Y<sub>3</sub>CS<sub>2</sub> (C2/m, #12) / DFT (r2SCAN) / shortest Y–C distance: 2.53 Å / shortest Y–S distance: 2.70 Å
Al<sub>4</sub>Ag<sub>8</sub>Y (I4/mmm, #139) / DFT (r2SCAN) / interband ε<sub>2</sub> at 0.5 eV: 93 / interband ε<sub>2</sub> at 0.75 eV: 48 / interband ε<sub>2</sub> at 1 eV: 37 / interband ε<sub>2</sub> at 1.25 eV: 37 / interband ε<sub>2</sub> at 1.5 eV: 26 / interband ε<sub>2</sub> at 2 eV: 13
vanadium antimonate (P2<sub>1</sub>/c, #14) / DFT (r2SCAN) / E<sub>form</sub>: -2.07 eV atom⁻¹
GaInSrBa (Amm2, #38) / DFT (r2SCAN) / plasma frequency ω<sub>p</sub>: 2.83 eV / Fermi velocity v<sub>F</sub> (rms): 3.98 ×10⁵ m/s / ρλ: 26.5 ×10⁻¹⁶ Ω m² / minimum plasma energy ħω_p: 1.05 eV / plasma frequency along the direction where it is highest: 4.23 eV / product of bulk resistivity and mean free path (ρ<sub>0λ</sub>) along the optimal axis: 12.9 ×10⁻¹⁶ Ω m²